Computed values

transition-state theory on rev-vdW-DF2//r²SCAN+rVV10 (no better than guessing on published processes) run on amorphous WO3 with 4.1 OH per nm² (a model of tungsten's native oxide) versus amorphous HfO2 with 6.7 OH per nm², initial uptake of MoO2Cl2 after the inhibitor (dimethylamino)trimethylsilane (100 Pa; a layer with a one-molecule gap in each cell wherever it stays), precursor at 10 Pa (remark: this method missed its lab check on sticking probabilities; first steps on ideal surfaces, not a film's selectivity; one patch of a glass that a learned potential made; this approach missed its lab check on selectivity; uptake on oxidised W may be too low) finished: log10 of the uptake rate on oxidised W over that on HfO2 (250 °C) = -12.0